Within r2SCAN+rVV10, a (20-1)-oriented surface of CoLa2 in No. 12 (ISPIN = 1) is found to have a vacuum work function of 2.91 eV.

Within PBEsol, a (102)-oriented surface of CdPdZr4 in No. 123 is found to have a vacuum work function of 3.99 eV.

Within r2SCAN+rVV10, the (221) surface of TiNbTc2 in Fm-3m is found to have a vacuum work function of 4.09 eV.

Within r2SCAN, a (100)-oriented surface of AsSiZr4 in No. 124 is found to have a vacuum work function of 4.02 eV.

A (001)-oriented surface of Cu3Ti2 in No. 129 was studied in r2SCAN, where its vacuum work function equals 4.68 eV.

The (51-1) surface of Ti5Nb2Mo5 in C2/m was studied in r2SCAN, where its vacuum work function equals 4.58 eV.

A (20-1)-oriented surface of NiSc3Si3 in No. 12 (ISPIN = 1) was studied in r2SCAN+rVV10, where its vacuum work function equals 3.10 eV.

A (311)-oriented surface of MoTc2Ti in No. 225 was studied in r2SCAN+rVV10, where its vacuum work function equals 3.93 eV.

A (100)-oriented surface of Cu3GePd4 in No. 139 was studied in r2SCAN, where its vacuum work function equals 4.84 eV.

The (010) surface of Ca2Ga3 in Cmcm was studied in r2SCAN, where its vacuum work function equals 2.78 eV.

A (0001)-oriented surface of keithconnite (Pd20Te7) was studied in r2SCAN, where its vacuum work function equals 4.66 eV.

The (411) surface of Y12Ni6Tl in Im-3 was studied in r2SCAN, where its vacuum work function equals 3.01 eV.

Within r2SCAN, the (110) surface of FeNiSb4 in P2/m is found to have a vacuum work function of 4.74 eV.

The (103) surface of Rh3Pd in P4/mmm was studied in r2SCAN, where its vacuum work function equals 4.95 eV.

A (121)-oriented surface of Al4Au4Sr3 in No. 71 was studied in r2SCAN, where its vacuum work function equals 3.17 eV.

A (103)-oriented surface of CaCo2Ge2 in No. 139 was studied in r2SCAN, where its vacuum work function equals 3.85 eV.